DFT results

Ni2Ge3O8 (C2/m) | rigid-ion Morse (force field) | Voigt–Reuss–Hill shear modulus 66.63 GPa | modulus of elasticity (Hill average) 176.5 GPa | Poisson's ratio from the Hill-averaged bulk and shear moduli 0.324 | longitudinal wave speed cL in a polycrystal 6.721 km s⁻¹ | isotropic aggregate VS 3.427 km s⁻¹ | ΘD (elastic) 523.2 K
Mg3Zn2SSe4 (C2) | r2SCAN | Voigt–Reuss–Hill shear modulus 22.22 GPa | modulus of elasticity (Hill average) 59.06 GPa | maximum zone-centre vibrational frequency of the computational cell 329.9 cm^-1 | mixing energy relative to Zn5SSe4 and Mg5SSe4 in the I-4 structure 14.09 meV/atom | Poisson's ratio from the Hill-averaged bulk and shear moduli 0.329 | longitudinal wave speed cL in a polycrystal 4.784 km s⁻¹
Ca8CuNi3 (Pm) | PET-OMat-S (machine-learned potential) | Voigt–Reuss–Hill shear modulus 13.62 GPa | modulus of elasticity (Hill average) 34.61 GPa | maximum zone-centre vibrational frequency of the computational cell 209.9 cm^-1 | mixing energy relative to Ca2Ni and Ca2Cu in the Pnma structure -0.114 meV/atom | Poisson's ratio from the Hill-averaged bulk and shear moduli 0.271 | longitudinal wave speed cL in a polycrystal 4.021 km s⁻¹
Sc3Ru2Ir (P-3m1) | PET-OMat-S (machine-learned potential) | Voigt–Reuss–Hill shear modulus 59.42 GPa | modulus of elasticity (Hill average) 157.4 GPa | elastic constant C11 224.8 GPa | elastic constant C12 107.0 GPa | elastic constant C13 116.7 GPa | elastic constant C33 215.5 GPa
NbS2F2 (P-1) | rVV10 | Voigt–Reuss–Hill shear modulus 22.22 GPa | modulus of elasticity (Hill average) 56.66 GPa | Poisson's ratio from the Hill-averaged bulk and shear moduli 0.275
Al2SnIBr5 (P1) | PET-OMAD-S+D3(BJ) (machine-learned potential) | Voigt–Reuss–Hill shear modulus 6.55 GPa | modulus of elasticity (Hill average) 16.91 GPa | maximum zone-centre vibrational frequency of the computational cell 453.9 cm^-1 | mixing energy relative to Al2SnI6 and Al2SnBr6 in the R3 structure -5.180 meV/atom | Poisson's ratio from the Hill-averaged bulk and shear moduli 0.291
ZrCoBC (P4/nmm) | SevenNet-0 (machine-learned potential) | Voigt–Reuss–Hill shear modulus 68.18 GPa | modulus of elasticity (Hill average) 186.0 GPa | elastic constant C11 315.4 GPa | elastic constant C12 212.2 GPa | elastic constant C13 159.1 GPa | elastic constant C33 360.5 GPa
Zr4PtCu (P4/mmm) | MACE-MPA-0 (machine-learned potential) | Voigt–Reuss–Hill shear modulus 58.89 GPa | modulus of elasticity (Hill average) 156.0 GPa | elastic constant C11 232.8 GPa | elastic constant C12 111.3 GPa | elastic constant C13 123.3 GPa | elastic constant C33 169.1 GPa
TiNbNi2Zn2 (P-3m1) | PET-OMat-S (machine-learned potential) | Voigt–Reuss–Hill shear modulus 60.62 GPa | modulus of elasticity (Hill average) 160.1 GPa | elastic constant C11 255.0 GPa | elastic constant C12 106.9 GPa | elastic constant C13 90.40 GPa | elastic constant C33 255.0 GPa
CsTiTe2 (C2/c) | r2SCAN | Voigt–Reuss–Hill shear modulus 5.79 GPa | modulus of elasticity (Hill average) 15.01 GPa | largest on-site spin moment 0.969 Bohr magnetons | Poisson's ratio from the Hill-averaged bulk and shear moduli 0.296 | longitudinal wave speed cL in a polycrystal 2.174 km s⁻¹ | isotropic aggregate VS 1.171 km s⁻¹
BaSrTi2O6 (R3m) | r2SCAN (remark: doubtful: two programs disagree under PBEsol) | Voigt–Reuss–Hill shear modulus 60.43 GPa | modulus of elasticity (Hill average) 157.0 GPa | Poisson's ratio from the Hill-averaged bulk and shear moduli 0.299 | longitudinal wave speed cL in a polycrystal 6.171 km s⁻¹ | isotropic aggregate VS 3.302 km s⁻¹ | ΘD (elastic) 473.3 K
hexagonal La2O3 (P-3m1) | r2SCAN | Voigt–Reuss–Hill shear modulus 42.72 GPa | modulus of elasticity (Hill average) 114.8 GPa | elastic constant C11 212.4 GPa | elastic constant C12 127.0 GPa | elastic constant C13 85.19 GPa | elastic constant C33 133.8 GPa